Relaxed structures from a DFT study of the reaction SiH3CH3* → SiH2CH3* + H* on Ni/Si-terminated NiSi(111) precovered with 5.2 CH3 per nm²

They can include metastable forms and reference structures, such as a clean host or a free molecule. Learned potentials proposed many of the starting structures, and made any amorphous part.

A slab (C6H18Ni42Si48), relaxed in rev-vdW-DF2 with the first 51 atoms held:
114
Lattice="12.2077 0 0 -3.6401 9.4845 0 0 0 27.5" pbc="T T F"
Si 10.925 0.632 6
Si 5.643 3.794 6
Si 0.36 6.955 6
Ni 10.224 2.833 6.214
Ni 4.942 5.995 6.214
Ni -0.341 9.156 6.214
Si 5.426 0.475 6.349
Si 0.144 3.637 6.349
Si 7.069 6.798 6.349
Si 1.746 1.488 6.425
Si 8.671 4.65 6.425
Si 3.389 7.811 6.425
Ni 3.874 2.291 6.56
Ni -1.409 5.453 6.56
Ni 5.516 8.614 6.56
Si 8.455 1.331 6.774
Si 3.172 4.492 6.774
Si -2.11 7.654 6.774
Ni 6.365 2.25 7.511
Ni 1.083 5.412 7.511
Ni 8.008 8.573 7.511
Ni -0.119 1.743 7.78
Ni 6.806 4.905 7.78
Ni 1.523 8.066 7.78
Si 9.998 2.662 8.517
Si 4.716 5.824 8.517
Si -0.567 8.985 8.517
Ni 2.372 1.702 8.731
Ni 9.297 4.863 8.731
Ni 4.015 8.025 8.731
Si 6.102 0.357 8.942
Si 4.499 2.505 8.866
Si 0.82 3.518 8.942
Si -0.783 5.667 8.866
Si 7.745 6.68 8.942
Si 6.142 8.828 8.866
Ni 8.229 1.16 9.077
Ni 2.947 4.321 9.077
Ni -2.336 7.483 9.077
Si 0.603 0.2 9.291
Si 7.528 3.361 9.291
Si 2.246 6.522 9.291
Ni 10.721 1.119 10.028
Ni 5.438 4.28 10.028
Ni 0.156 7.441 10.028
Ni 4.236 0.612 10.296
Ni -1.046 3.773 10.296
Ni 5.879 6.934 10.296
Si 2.147 1.531 11.033
Si 9.072 4.692 11.033
Si 3.789 7.854 11.033
Ni 6.711 0.576 11.237
Ni 1.428 3.738 11.238
Ni 8.353 6.899 11.237
Si 8.865 1.354 11.449
Si 3.582 4.516 11.449
Si -1.7 7.678 11.449
Si 5.158 2.392 11.452
Ni 7.321 3.156 11.532
Si -0.125 5.553 11.452
Ni 2.038 6.318 11.532
Si 6.8 8.715 11.452
Ni -3.245 9.479 11.533
Si -0.307 2.215 11.751
Si 6.618 5.377 11.751
Si 1.336 8.538 11.751
Ni 9.73 3.117 12.708
Ni 4.447 6.279 12.708
Ni -0.836 9.441 12.708
Ni 3.283 2.642 12.849
Ni -2 5.803 12.848
Ni 4.926 8.964 12.848
Si 6.509 0.275 13.609
Ni 5.783 2.537 13.631
Si 1.226 3.437 13.61
Ni 0.5 5.698 13.631
Si 8.151 6.598 13.609
Ni 7.425 8.859 13.631
Si 0.899 0.313 13.826
Si 7.824 3.476 13.824
Si 2.541 6.637 13.824
Ni -0.569 1.939 13.909
Ni 6.356 5.101 13.909
Ni 1.073 8.262 13.909
Si 9.516 1.115 14.191
Si 4.233 4.277 14.191
Si -1.05 7.439 14.191
Si 4.16 1.038 14.316
Si -1.124 4.199 14.317
Si 5.801 7.361 14.316
C 8.943 1.251 16.025
C 3.663 4.413 16.026
C -1.619 7.577 16.026
H 8.043 0.648 16.207
C 3.881 1.048 16.2
H 2.763 3.81 16.21
C -1.413 4.21 16.199
H -2.546 7.013 16.202
C 5.515 7.369 16.199
H 8.722 2.287 16.312
H 3.442 5.45 16.313
H -1.792 8.619 16.324
H 2.857 1.369 16.449
H 9.783 4.57 16.443
H 4.491 7.694 16.443
H 4.045 0.045 16.62
H 10.917 3.2 16.616
H 5.671 6.365 16.618
H 9.756 0.881 16.671
H 4.593 1.739 16.672
H 4.476 4.044 16.67
H -0.677 4.87 16.678
H -0.823 7.164 16.666
H 6.228 8.055 16.676
